Calculated properties

We ran PBEsol on Zn3STe2 (P3m1) and found that its heat of formation is -0.48 eV/atom.
When SnMoSe4 (No. 8) is calculated with optPBE-vdW, the heat of formation is -0.26 eV/atom.
When Au5ZnAl2 (No. 65) is calculated with HSE06 (remark: doubtful: it includes the strain energy of another functional's geometry), the heat of formation is -0.27 eV/atom.
When Hf2NiAl3 (No. 166) is calculated with LDA, the heat of formation is -0.55 eV/atom.
When Cu4MnSe4 (No. 121) is calculated with HSE06, the heat of formation is -0.35 eV/atom.
When InGa4As4Sb (R3m) is calculated with PBEsol, the heat of formation is -0.20 eV/atom.
We ran LDA on Ta2MoVC4 (No. 25) and found that its heat of formation is -0.20 eV/atom.
When InGa4Sb2P3 (No. 8) is calculated with r²SCAN+D3(BJ)-ATM, the heat of formation is -0.32 eV/atom.
When ZrVNbN3 (No. 156) is calculated with r2SCAN, the heat of formation is -1.35 eV/atom.
We ran rSCAN on Zr2SnN (No. 166) (remark: doubtful: it includes the strain energy of another functional's geometry) and found that its heat of formation is -1.20 eV/atom.
We ran rev-vdW-DF2 on Ti2VB2 (No. 127) and found that its heat of formation is -0.65 eV/atom.
We ran r²SCAN+rVV10 on Ge2S3Te (No. 31) and found that its heat of formation is -0.19 eV/atom.